DFT results

Calculations on Co₈Ni₂Pt [C2/m] with EAM (force field) yield a transverse speed of sound in a polycrystal of 2.425 km/s and an elastic Debye temperature of 361.2 K. Calculations on a 2D sheet of Ta₂W₃S₈Se₂ [Cm] (1L) with DFT-r2SCAN yield an electron affinity of 5.5 eV. Calculations on the (110) surface of BeZnSe₂ [Pmn2₁] (10.2 Å thick film) with DFT-HSE06 yield an ionization potential of 5.9 eV. With SOGGA11, we obtain for the point defect Ru_Cu in orthorhombic Cu₂GeSe₃ (1 out of 10) (remark: doubtful: it includes the strain energy of another functional's geometry) a substitution energy of 1.5 eV.